With HSE06, we obtain for Ba2UCrO6 [Fm-3m] a calculated E_gap of 3.83 eV. With PBEsol, we obtain for TiAlO3 [No. 148] a calculated E_gap of 0.00 eV.